Within r²SCAN+rVV10, the reaction N-H* + WF6 → N-WF5* + HF (first ligand exchange) on GaN(10-10), with one NH2 on each top Ga and one H on each top N (0.99 nm² cell) (remark: other bonds change too) is found to have a length of the newly formed W–N bond in the product of 1.77 Å.